Relaxed structures from a DFT study of Hf(MeCp)2Me(OMe) adsorbed on bare TiN(100)

They can include metastable forms and reference structures, such as a clean host or a free molecule. Learned potentials proposed many of the starting structures, and made any amorphous part.

A slab (C14H20HfN80OTi80), relaxed in r2SCAN+rVV10 with the first 80 atoms held:
196
Lattice="13.3585 0 0 0 13.3585 0 0 0 30" pbc="T T F"
N 0 0 5
N 6.679 0 5
Ti 4.676 0.668 5
Ti 11.355 0.668 5
N 2.672 1.336 5
N 9.351 1.336 5
Ti 0.668 2.004 5
Ti 7.347 2.004 5
N 5.343 2.672 5
N 12.023 2.672 5
Ti 3.34 3.34 5
Ti 10.019 3.34 5
N 1.336 4.008 5
N 8.015 4.008 5
Ti 6.011 4.676 5
Ti 12.691 4.676 5
N 4.008 5.343 5
N 10.687 5.343 5
Ti 2.004 6.011 5
Ti 8.683 6.011 5
N 0 6.679 5
N 6.679 6.679 5
Ti 4.676 7.347 5
Ti 11.355 7.347 5
N 2.672 8.015 5
N 9.351 8.015 5
Ti 0.668 8.683 5
Ti 7.347 8.683 5
N 5.343 9.351 5
N 12.023 9.351 5
Ti 3.34 10.019 5
Ti 10.019 10.019 5
N 1.336 10.687 5
N 8.015 10.687 5
Ti 6.011 11.355 5
Ti 12.691 11.355 5
N 4.008 12.023 5
N 10.687 12.023 5
Ti 2.004 12.691 5
Ti 8.683 12.691 5
Ti 0 0 7.112
Ti 6.679 0 7.112
N 4.676 0.668 7.112
N 11.355 0.668 7.112
Ti 2.672 1.336 7.112
Ti 9.351 1.336 7.112
N 0.668 2.004 7.112
N 7.347 2.004 7.112
Ti 5.343 2.672 7.112
Ti 12.023 2.672 7.112
N 3.34 3.34 7.112
N 10.019 3.34 7.112
Ti 1.336 4.008 7.112
Ti 8.015 4.008 7.112
N 6.011 4.676 7.112
N 12.691 4.676 7.112
Ti 4.008 5.343 7.112
Ti 10.687 5.343 7.112
N 2.004 6.011 7.112
N 8.683 6.011 7.112
Ti 0 6.679 7.112
Ti 6.679 6.679 7.112
N 4.676 7.347 7.112
N 11.355 7.347 7.112
Ti 2.672 8.015 7.112
Ti 9.351 8.015 7.112
N 0.668 8.683 7.112
N 7.347 8.683 7.112
Ti 5.343 9.351 7.112
Ti 12.023 9.351 7.112
N 3.34 10.019 7.112
N 10.019 10.019 7.112
Ti 1.336 10.687 7.112
Ti 8.015 10.687 7.112
N 6.011 11.355 7.112
N 12.691 11.355 7.112
Ti 4.008 12.023 7.112
Ti 10.687 12.023 7.112
N 2.004 12.691 7.112
N 8.683 12.691 7.112
N 0.002 0 9.239
Ti 4.69 0.657 9.248
Ti 11.351 0.669 9.22
N 2.675 1.335 9.239
N 9.348 1.337 9.233
Ti 0.663 2.006 9.219
Ti 7.338 1.991 9.235
N 5.343 2.669 9.236
N 12.02 2.672 9.239
Ti 3.344 3.338 9.225
Ti 10.018 3.339 9.223
N 1.336 4.006 9.24
N 8.014 4.005 9.238
Ti 6.011 4.673 9.223
Ti 12.689 4.676 9.221
N 4.006 5.342 9.238
N 10.686 5.344 9.239
Ti 2.002 6.008 9.219
Ti 8.684 6.015 9.22
N -0.001 6.679 9.239
N 6.679 6.68 9.24
Ti 4.674 7.344 9.218
Ti 11.355 7.347 9.222
N 2.672 8.016 9.239
N 9.351 8.017 9.239
Ti 0.668 8.682 9.221
Ti 7.348 8.684 9.22
N 5.344 9.354 9.236
N 12.024 9.351 9.239
Ti 3.343 10.028 9.225
Ti 10.021 10.018 9.22
N 1.337 10.686 9.238
N 8.012 10.689 9.239
Ti 6.005 11.375 9.243
Ti 12.694 11.354 9.218
N 4.009 12.024 9.239
N 10.685 12.023 9.237
Ti 2.015 12.688 9.225
Ti 8.669 12.696 9.229
N 6.679 0.001 9.266
Ti 13.356 0 11.23
Ti 2.663 1.34 11.225
Ti 9.356 1.342 11.227
Ti 5.339 2.676 11.242
Ti 12.023 2.672 11.233
Ti 1.332 4.01 11.232
Ti 8.018 4.016 11.225
Ti 4.006 5.348 11.229
Ti 10.687 5.344 11.233
Ti -0.001 6.679 11.232
Ti 6.68 6.679 11.232
Ti 2.669 8.014 11.229
Ti 9.352 8.015 11.232
Ti 5.343 9.342 11.221
Ti 12.024 9.349 11.232
Ti 1.332 10.685 11.23
Ti 8.018 10.682 11.226
Ti 10.695 12.019 11.223
Ti 4 12.018 11.274
Ti 6.686 -0.001 11.35
N 4.668 0.679 11.388
N 11.356 0.667 11.394
N 0.666 2.004 11.393
N 7.354 2.017 11.368
N 3.333 3.344 11.388
N 10.018 3.342 11.395
N 6.011 4.68 11.39
N 12.69 4.676 11.391
N 2.002 6.012 11.39
N 8.683 6.013 11.391
N 4.675 7.347 11.391
N 11.355 7.347 11.392
N 0.667 8.682 11.391
N 7.347 8.681 11.396
N 3.335 10.006 11.372
N 10.021 10.018 11.39
N 6.018 11.342 11.391
N 12.691 11.354 11.391
N 1.991 12.693 11.373
N 8.697 12.682 11.363
H 3.768 12.886 13.38
H 8.979 0.479 13.519
H 6.044 2.414 13.525
H 4.277 11.143 13.458
O 6.955 0.107 13.726
H 4.415 3.105 13.777
H 8.948 11.568 13.783
H 6.57 9.915 13.913
H 7.994 1.89 14.012
C 4.008 12.035 14.035
C 8.123 0.809 14.124
C 5.356 2.845 14.268
H 5.817 3.771 14.62
H 3.081 11.799 14.566
H 9.539 10.239 14.77
C 9.03 11.205 14.812
C 6.594 10.356 14.902
H 3.077 1.135 14.966
H 8.385 0.599 15.169
Hf 5.761 12.742 15.218
C 5.12 1.886 15.387
H 9.668 11.896 15.365
C 7.691 11.053 15.451
C 3.949 1.13 15.604
H 4.591 9.843 15.732
C 5.553 10.314 15.864
C 6.016 1.576 16.445
H 6.999 2.003 16.582
C 7.298 11.505 16.736
C 4.101 0.38 16.797
C 5.987 11.016 17.001
H 3.37 13.065 17.219
C 5.376 0.671 17.325
H 7.921 12.062 17.421
H 5.423 11.168 17.908
H 5.796 0.275 18.236
